DFT results

amorphous quaternary Ga-Sn-Zn-O oxide, Ga:Sn:Zn = 1:2:4 by atom count by HSE06 (remark: a learned potential made the glass; not checked against measurements) → Ga weight in the lowest unoccupied state 5 %, Sn weight in the lowest unoccupied state 19 %, Zn weight in the lowest unoccupied state 25 %, O weight in the lowest unoccupied state 51 %